{"compound": "monoclinic Sn6SSe2Te3", "space_group": "C2/m, no. 12", "system": "under biaxial strain of +2% in the (001) plane, other dimensions fixed", "method": "PBEsol", "⟨d_NN⟩ [Å]": 3.015, "minimum first-shell coordination distance d_min of Se [Å]": 3.019, "longest Se bond length in the first coordination shell [Å]": 3.025}
{"compound": "Zr2CN", "space_group": "P4/mmm", "method": "PET-OMat-S (machine-learned potential)", "remark": "without LO-TO splitting", "highest optical phonon frequency at Γ [cm^-1]": 521}
{"compound": "Ni7Al2Si2", "space_group": "P-6m2", "method": "revTPSS", "density of electronic states g(E) within roughly 0.4 eV on either side of the Fermi level [states/eV per atom]": 0.524}
{"compound": "tetragonal Li3Br2I", "space_group": "I4/mmm, no. 139", "method": "PBEsol", "electron band mass [m₀]": 0.34}
{"compound": "trigonal GaAlP2", "space_group": "P3m1, no. 156", "system": "uniaxial [1-100] strain of -1%", "method": "PET-OMAD-S (machine-learned potential)", "volume per atom [Å³ per atom]": 20.2}
{"compound": "NaCl-type BaS", "system": "+1.5% (001) biaxial strain", "observed": "unstrained BaS (NaCl structure, Fm-3m): smallest direct gap = 3.94 eV (2 K, at X)", "method": "HSE06@PBE", "theoretical E_g^dir [eV]": 3.197}
{"compound": "orthorhombic HfAg5Sn2", "space_group": "Pmm2, no. 25", "system": "+2% (100) biaxial strain", "method": "r2SCAN", "longest Hf bond length in the first coordination shell [Å]": 3.375, "strain component in the direction normal to (100) [%]": -1.821}
{"compound": "orthorhombic W3Nb3PtAg", "space_group": "Pmmm, no. 47", "method": "PET-MAD-S 1.6 (machine-learned potential)", "remark": "without LO-TO splitting", "highest optical phonon frequency at Γ [cm^-1]": 231}
{"compound": "rhombohedral KVSe2", "space_group": "R3m, no. 160", "method": "rSCAN", "net magnetic moment μ [Bohr magnetons per atom]": 0.50}
{"compound": "BaPbTi2O6", "space_group": "Pmm2", "method": "PBEsol", "remark": "doubtful", "electron band mass [m₀]": 0.68}
{"compound": "ThCo2H2", "space_group": "P6/mmm", "method": "SevenNet-0 (machine-learned potential)", "C44 [GPa]": 18.43, "isotropic Poisson ratio (VRH)": 0.418, "longitudinal sound speed in the polycrystalline material [km s⁻¹]": 4.012, "polycrystalline shear wave velocity [km s⁻¹]": 1.508, "θ_D from elastic constants [K]": 224.6}
{"compound": "rhombohedral MgSnN2", "space_group": "R3m, no. 160", "method": "PET-OMAD-S (machine-learned potential)", "C44 [GPa]": 45.37, "isotropic Poisson ratio (VRH)": 0.297, "longitudinal sound speed in the polycrystalline material [km s⁻¹]": 6.206, "polycrystalline shear wave velocity [km s⁻¹]": 3.334, "θ_D from elastic constants [K]": 459.1}
{"compound": "rhombohedral Zn6PAs3", "space_group": "R-3m, no. 166", "method": "r2SCAN", "remark": "doubtful", "density of electronic states g(E) within roughly 0.2 eV on either side of the Fermi level [states/eV per atom]": 0.120}
{"compound": "α-quartz-type AlPO4", "system": "uniaxial [11-20] strain of +1.5%", "observed": "unstrained AlPO4 (phase not stated): optical gap = 8.1 eV", "method": "LDA", "theoretical energy gap [eV]": 5.77}
{"compound": "rock-salt NbC", "space_group": "Fm-3m, no. 225", "observed": "density = 7.85 g/cm³ (face-centred cubic, theoretical density), a = 4.461 Å (γ, fcc (rock-salt))", "method": "r2SCAN", "volumetric mass density [g/cm^3]": 7.745, "⟨d_NN⟩ [Å]": 2.241, "a-axis lattice constant [Å]": 4.481, "average distance from the C site to its 6 nearest neighbors [Å]": 2.241}
{"compound": "trigonal Al3As2Sb", "space_group": "P3m1, no. 156", "system": "ε = +1.5% along [1-100], all other strain components zero", "method": "SevenNet-l3i5 (machine-learned potential)", "strain-induced change in total energy [meV atom⁻¹]": 1.662, "uniaxial stress (tension positive) [GPa]": 1.367}
{"compound": "orthorhombic PdAuSn8", "space_group": "C222, no. 21", "system": "under biaxial strain of -2.25% in the (001) plane, other dimensions fixed", "method": "rev-vdW-DF2", "density of electronic states g(E) within roughly 0.2 eV on either side of the Fermi level [states/eV per atom]": 0.374}
{"compound": "orthorhombic NiZnSn8", "space_group": "C222, no. 21", "system": "under biaxial strain of +1.5% in the (100) plane, other dimensions fixed", "method": "PBE", "⟨d_NN⟩ [Å]": 2.775, "minimum first-shell coordination distance d_min of Zn [Å]": 2.937, "longest Zn bond length in the first coordination shell [Å]": 2.937}
{"compound": "monoclinic Sc4AlInN6", "space_group": "Pm, no. 6", "method": "LDA", "remark": "doubtful", "electron band mass [m₀]": 0.38}
{"compound": "rhombohedral SnPbSTe", "space_group": "R3m, no. 160", "method": "rev-vdW-DF2", "volume per atom [Å³ per atom]": 29.1}
{"compound": "fluorite-type NiSi2", "system": "uniaxial [001] strain of -3%", "method": "GFN1-xTB (tight binding)", "remark": "without LO-TO splitting", "highest optical phonon frequency at Γ [cm^-1]": 238}
{"compound": "monoclinic WHfS2Se2", "space_group": "Pm, no. 6", "method": "optB88-vdW", "remark": "doubtful: it includes the strain energy of another functional's geometry", "formation energy from the elements [eV atom⁻¹]": -0.99}
{"compound": "Zn2SnGeO6", "space_group": "R3", "method": "GW (G0W0@PBE)", "theoretical energy gap [eV]": 3.12}
{"compound": "CsCl-type InTe", "method": "PBE", "remark": "doubtful", "density of electronic states g(E) within roughly 0.2 eV on either side of the Fermi level [states/eV per atom]": 0.553}